Calculated properties

crystal; space group; theory; compression modulus [GPa]
Sc₃CuIn₃Si₂; P6̄2m; PBEsol; 91
Ca₂Rh₃Mg; R3̄m; HSE06; 96